Calculated properties

| crystal | symmetry | system | method | result |
|---|---|---|---|---|
| GaHf₆P₂ | P6̄2m | - | DFT-PBEsol | softest optical mode frequency at q = 0 (negative if unstable) 89.97 cm-1 |
| SnCd₂GeAs₄ | I4̄2m | neutral vacant tin site (Va(Sn)), 32-atom supercell, referenced to the pure elements | DFT-r2SCAN | E_f 3.11 eV |
| CuCa₃N₂O(110) | P4/mmm | slab thickness = 7.4 Å | DFT-r2SCAN | work function φ 3.35 eV |
| Al₂GaAg₃(010) | Pmmn | slab thickness = 8.7 Å | DFT-PBEsol | work function φ 4.29 eV |